Simulation summary

According to r2SCAN+rVV10, Sn<sub>2</sub>ZrS<sub>5</sub>Se (space group P3m1) has an average volume per atom of 23.5 Å³/atom.

According to r2SCAN+SOC, NbRu2Al (space group Fm-3m) (-0.8% uniaxial strain along [001]) has a density of electronic states g(E) within roughly 0.2 eV on either side of the Fermi level of 0.046 states/eV per atom, a strain energy per atom of 1.070 meV/atom and a stress along the uniaxial loading direction (positive for tension) of -2.956 GPa.

According to DFT-r2SCAN, PtPdRb<sub>4</sub>Se<sub>4</sub> (space group C2/m) has an average ε<sub>∞</sub> of 5.521 and a mean long-wavelength refractive index of 2.350.

According to SevenNet-0 (machine-learned potential), Au<sub>5</sub>Er (space group F-43m) has a Voigt–Reuss–Hill shear modulus of 16.01 GPa, a polycrystalline Young's modulus (Hill) of 45.87 GPa, a second-order elastic constant C<sub>11</sub> of 123.1 GPa, a second-order elastic constant C<sub>12</sub> of 108.7 GPa, a second-order elastic constant C<sub>44</sub> of 27.11 GPa and a Poisson's ratio from the Hill-averaged bulk and shear moduli of 0.433.

At the optB88-vdW+U level, Co<sub>4</sub>Sb<sub>4</sub>TeSe<sub>3</sub> (space group R3) shows a CBM effective mass of 2.96 m0.

At the rVV10 level, ReSeS (space group P2/m) shows a density of electronic states g(E) within roughly 0.4 eV on either side of the Fermi level of 0.379 states/eV per atom, a Voigt–Reuss–Hill shear modulus of 27.81 GPa, a polycrystalline Young's modulus (Hill) of 71.35 GPa and a Poisson's ratio from the Hill-averaged bulk and shear moduli of 0.283.

At the DFT-HSE06 level, AuAg<sub>3</sub>TeSe (space group R3) (+0.8% biaxial strain in the (0001) plane) (remark: without LO-TO splitting) shows a maximum zone-center phonon frequency (no LO-TO splitting) of 203 cm-1.

According to DFT-r2SCAN, Al<sub>3</sub>BN<sub>4</sub> (space group P-43m) (at 3 GPa) has a lattice constant a of 4.175 Å, a density ρ of 3.371 g/cm3, an average nearest-neighbor distance of 1.732 Å, a minimum distance from B to its nearest neighbors of 1.651 Å, a distance from B to its farthest first-shell neighbor of 1.651 Å and a change in cell volume of -1.221 %.